Simulation summary

| crystal | symmetry | case | theory | remark | result |
|---|---|---|---|---|---|
| Ga2NAs | R3m | - | PBE | - | mean atomic volume 17.4 A^3/atom |
| Mo1 Ti1 | Cmmm | - | PBE | - | mean atomic volume 15.9 A^3/atom |
| Co1 Cr1 O4 Pt2 | P-1 | +2.4% equibiaxial strain in (010) | LDA | - | theoretical band gap 0.00 eV |
| Sn3Ge3N8 | P-6 | - | r2SCAN | - | mean atomic volume 14.3 A^3/atom |
| copper gallium ditelluride (CuGaTe2) | R3m | - | PET-MAD-S 1.6 (machine-learned potential) | - | mean atomic volume 27.6 A^3/atom |
| silicon(IV) oxide (SiO2) | I41/amd | - | PBE+D3 | - | ΔE (vs. P3221 phase) 84.98 meV/atom |
| Ti3Ta2NbC6 | P3m1 | - | PET-MAD-S 1.6 (machine-learned potential) | - | polycrystalline shear modulus in the Voigt-Reuss-Hill approximation 169.4 GPa; aggregate Young's modulus Y (VRH) 413.5 GPa; elastic stiffness constant C11 463.1 GPa; elastic stiffness constant C12 123.0 GPa; elastic stiffness constant C13 155.6 GPa; elastic stiffness constant C33 424.4 GPa |
| Al1 Ga3 Sb4 | P-43m | - | PET-OMAD-S (machine-learned potential) | - | formation enthalpy -0.12 eV/atom |
| Ge1 Hf1 S8 Ti2 | Pmm2 | - | r2SCAN+rVV10 | - | formation enthalpy -1.23 eV/atom |
| tetragonal lanthanum orthovanadate | - | (100) biaxial strain, ε_∥ = +3%, ε_⊥ = 0 | PBEsol | doubtful | hole conductivity effective mass (directional harmonic mean) 1.512 m₀ |
| vacancy-ordered double perovskite Cs2SnCl6 | Fm-3m | - | PBEsol | doubtful | hole conductivity effective mass (directional harmonic mean) 1.660 m₀ |
| InAl2N3 | Cm | +2.4% biaxial strain in the (010) plane | PBE | - | mean atomic volume 12.7 A^3/atom |